Simulation summary

binary-encounter-Bethe (BEB) theory on Hartree-Fock orbitals with an ωB97M-V threshold run on gaseous RhH, name: rhodium monohydride (remark: not checked against measurements; Hartree-Fock's electronic state may differ from DFT's) finished: total electron ionization (EI) cross-section maximum = 6.45 Å², energy of the electron-impact ionisation cross-section maximum = 70 eV
binary-encounter-Bethe (BEB) theory on Hartree-Fock orbitals with an ωB97M-V threshold run on gaseous Hdmamp, name: 1-dimethylamino-2-methyl-2-propanol finished: total electron ionization (EI) cross-section maximum = 19.3 Å²